When tetragonal Sc<sub>8</sub>Ag (I4/mmm, No. 139) is calculated with r2SCAN, the CIELAB lightness L* is 75, the CIELAB red-green coordinate a* is -1, the color parameter b* is 5 and the C* (CIELAB color) is 5. When tetragonal ScCu<sub>2</sub>Zn<sub>2</sub> (I4/mmm, No. 139) is calculated with r2SCAN, the shortest Cu–Cu distance is 2.34 Å, the shortest Cu–Zn bond length is 2.48 Å and the shortest Sc–Cu bond length is 2.84 Å.